DFT results

Within DFT-PBEsol, the band of the bend of OH bonded to Si (the higher in wavenumber of 2 such; one mode per cell) at the reacting site after the step O-H* + Hf(OMe)4 → O-Hf(OMe)3* + MeOH on SiO2(101) (α-cristobalite, 4.9 single silanols/nm²) (1.6 nm² cell) (remark: such values missed their lab check in r2SCAN+rVV10; the product may have lower forms) is found to have a wave number (harmonic) of 1086 1/cm.